First-principles data

* acac adsorbed on Ru(0001), acac: acetylacetonate: optB88-vdW//rev-vdW-DF2 (remark: the same calculation in rev-vdW-DF2 missed its lab check) formation energy (gas-phase references: CH$_4$, H$_2$O, H$_2$) 3.49 eV
* orthorhombic Pca2₁ ZrO$_2$ with Ge on 12.5% of cation sites, the dopants ordered in consecutive neighbouring cation planes perpendicular to the polar phase's a axis, stress-free, Zr28Ge4O64 cell, uniform polarization reversal with the polar and spacer layers swapping roles: PBEsol (remark: the same calculation in r2SCAN+rVV10 missed its lab check; real films switch at far lower fields) intrinsic E$_c$ from the steepest slope of the path (forward) 6.7 MV/cm, backward intrinsic coercive field (maximum-slope estimate from the switching path) 7.7 MV/cm
* gallium nitride, substitutional Nb impurity at the Ga site, charge +2, no free-carrier scattering, 1e20 defects/cm³: r²SCAN + T-matrix and Boltzmann transport (remark: this method missed its lab check on dopants that give free carriers; the defect's scattering is probably a little low) ⟨τ$_{ph}$-def⁻¹⟩ at 1 THz (IFC perturbation only) 0.050 ns⁻¹, ⟨τ$_{ph}$-def⁻¹⟩ at 1.5 THz (IFC perturbation only) 0.25 ns⁻¹, ⟨τ$_{ph}$-def⁻¹⟩ at 2 THz (IFC perturbation only) 0.79 ns⁻¹, ⟨τ$_{ph}$-def⁻¹⟩ at 3 THz (IFC perturbation only) 3.7 ns⁻¹, ⟨τ$_{ph}$-def⁻¹⟩ at 4 THz (IFC perturbation only) 13 ns⁻¹, ⟨τ$_{ph}$-def⁻¹⟩ at 6 THz (IFC perturbation only) 31 ns⁻¹
* CH$_2$CC on MnP-type RhSi(011), Si-terminated, in the b < a < c axis setting: r²SCAN+rVV10//rev-vdW-DF2 (remark: the same calculation in rev-vdW-DF2 missed its lab check) formation energy (reference species: CH$_4$(g), H$_2$(g)) 5.06 eV
* Si⁺ + CF$_3$ + 2e⁻ product channel in the electron ionization of gas-phase Si(CF$_3$): CCSD(T)//ωB97X-D3(BJ) (remark: not checked against measurements) thermochemical reaction threshold ΔE(0 K) 10.94 eV
* am-SiO$_2$ with a surface OH concentration of 4.1 per nm², N atom (in C5H9N2, which has no bond to the surface; bonded to 3 C; one of 2 alike) of reacted 1,3-dimethylimidazol-2-ylidene (turned into C5H9N2 (with H from the slab, with no bond to the surface)), coverage 0.69 per nm²: HSE06 ΔSCF on r²SCAN+rVV10 geometries (remark: its lab check passed, but had no case like this; one small patch, and a learned potential made the glass; the surface is metastable, as it has a lower form; other products may be lower) N 1s core ionization energy (relative to the vacuum level of the surface with no adsorbate, calibrated using one experimental peak) 407.73 eV
* the gas-phase dissociative electron attachment e⁻ + SiCl(NCO) → SiCl⁻ + NCO: ωB97M-V//ωB97X-D3(BJ) (remark: not checked against measurements) thermochemical reaction threshold ΔE(0 K) 3.66 eV
* AlN(10-10), with one NH2 on each top Al and one H on each top N, band of the symmetric N-H stretch of weakly hydrogen-bonded NH2 bonded to Al (4 modes per cell) at the reacting site after the step N-H* + MoO2Cl2 → N-MoO2Cl* + HCl, 0.9 nm² cell: PBEsol (remark: not checked against measurements; the product may have lower forms; rough, from few k-points) infrared intensity per cell, sum of the two in-plane polarizations 560 km/mol
* homogeneous gas-phase silylation step MoO$_2$Br$_2$ + SiH$_2$Cl$_2$ → MoO$_2$(SiHCl$_2$)Br + HBr: ωB97M-V//ωB97X-D3(BJ) ratio of the Eckart tunneling-corrected to the uncorrected rate constant for the highest TS at 100 °C 1.1, ratio of the Eckart tunneling-corrected to the uncorrected rate constant for the highest TS at 200 °C 1.1, ratio of the Eckart tunneling-corrected to the uncorrected rate constant for the highest TS at 300 °C 1.1, ratio of the Eckart tunneling-corrected to the uncorrected rate constant for the highest TS at 400 °C 1
* β-Si3N4(0001) with 6.0 NH2 and 6.0 NH per nm², C atom (in C2H7GaN; bonded to 2 H, C and Ga) of the adsorbed product of the step N-GaEt2* + NH3 → N-GaEt(NH2)* + C2H6 (earlier: GaEt3 binds at N-H and loses Et as C2H6), coverage 0.67 per nm²: PBEsol ΔSCF on r²SCAN+rVV10 geometries (remark: its lab check passed, but had no case like this; the product may have lower forms) C 1s core ionization energy (relative to the vacuum level of the surface with no adsorbate, calibrated using one experimental peak) 288.07 eV
* amorphous In-Ga-Zn-O (In:Ga:Zn = 5:1:6), defect-free, quenched sample 2: LAK ΔSCF on r²SCAN geometries (remark: such values missed their lab check; a learned potential made the glass) shift of the mean ΔBE (O 1s − In 3d) from its value in crystalline In$_2$O$_3$ -0.07 eV, change in the average O 1s − Ga 2p binding energy difference relative to crystalline β-Ga$_2$O$_3$ -0.24 eV, shift of the mean ΔBE (O 1s − Zn 2p) from its value in crystalline ZnO -0.48 eV
* amorphous InGaZnO4 (cooled at 3 K/ps), O atom (bonded to 2 In and 2 Ga; 3.10 Å from the defect) at an O vacancy (charge +2; the missing O was bonded to 3 In; nearest metals In at 2.3 Å, In at 2.6 Å, In at 2.7 Å, Ga at 2.8 Å and Ga at 3.1 Å): r2SCAN (remark: not checked against measurements; a learned potential made the glass; without the cell's charged background, about 0.2 eV higher per unit of positive charge; with the core hole its sign may differ) O 1s BE shift (initial state only) vs. mean O BE of the defect-free film 0.55 eV, O 1s BE shift (initial state only, same atom, defective minus pristine) 0.33 eV
* gas-phase dissociative ionization e⁻ + SiH3(vinyl) → SiH2(vinyl)⁺ + H + 2 e⁻: B2GP-PLYP-D3(BJ)//ωB97X-D3(BJ) (remark: not checked against measurements) thermochemical reaction threshold ΔE(0 K) 10.81 eV
* reaction Al(CH3)* + H* → Al* + CH4* on Al-terminated θ-CuAl2(001): r²SCAN+rVV10//rev-vdW-DF2 (remark: this method puts whole depositions too far uphill) energy of reaction with all species adsorbed separately -0.33 eV
* aqueous species VO$_2$(C$_3$H$_4$O$_4$)(H$_2$O)$_3$⁺, octahedral, singlet, ligand bound by 1 carboxyl O, protonated at carboxyl O ×2; ligand, in any protonation state: malonate: ωB97M-V/SMD//B3LYP-D4 with 12 explicit outer waters net intrinsic atomic orbital charge of the outer-sphere water molecules 0.46 e
* unpassivated silicon (100) in the p(2×2) tilted-dimer structure, reacted TaCl5 (split into Cl4Ta (on Si) and Cl (on Si)), coverage 0.85 per nm²: r²SCAN on r²SCAN+rVV10 geometries (remark: other products may be lower) vacuum level with the adsorbate relative to that of the adsorbate-free surface -0.04 eV